We ran r2SCAN+rVV10 on amorphous In94Si6 oxide (remark: a learned potential made the glass) and found that its material density is 6.626 g/cc, its Young's modulus (Y) is 110 GPa, its average coordination number of the cations is 5.51, its bond length (mean) is 2.138 Å and its formation energy is -1.87 eV per atom.

We ran r2SCAN with HSE06's shift on amorphous Ge₁₆S₄₄Se₁₆Si₂₄ (remark: a learned potential made the glass; this method failed a lab check: Tauc gap, between like materials) and found that its theoretical optical gap E_opt from Tauc extrapolation is 1.89 eV.